DFT results

formula & case & theory & remark & ⁷¹Ga quadrupolar coupling constant C_Q [MHz] \\
\hline
amorphous Ga-Zn mixed oxide with a molar Ga-to-Zn ratio of 5:1 & Ga atom (bonded to 4 O; 3.60 Å from the defect) at interstitial H (charge -1; as a hydroxyl; nearest metals Ga at 2.3 Å, Ga at 2.3 Å, Zn at 3.0 Å, Ga at 3.0 Å and Ga at 3.1 Å) & HSE06 on r2SCAN geometries & such values missed their lab check; a learned potential made the glass; the structure isn't a minimum in HSE06; metals trap two of the electrons & -17.3 \\